{"formula": "freestanding ZrO2 membrane with (010) faces and 8 cation layers, derived from the monoclinic P21/c polymorph", "case": "nothing adsorbed on either face", "xc": "r2SCAN+rVV10", "remark": "the same calculation in HSE06 missed its lab check; the k-mesh can miss a band edge", "ionization energy from the bulk VBM averaged over both surfaces [eV]": 8.08}
{"formula": "a free-standing (110) film of 5 cation layers cut from monoclinic (P21/c) HfO2", "case": "bare", "xc": "one-shot HSE06 on r2SCAN+rVV10 orbitals and geometries", "remark": "not checked against measurements; the k-mesh can miss a band edge", "ionization energy (IE) on the side with the higher vacuum energy [eV]": 6.43, "depth of the valence band maximum below the lower of the two surface vacuum levels [eV]": 6.39, "EEA on the high-vacuum-level side of the film [eV]": 1.56, "electron affinity of the surface with the lower vacuum level [eV]": 1.52, "theoretical energy gap (counting any surface states) [eV]": 4.9}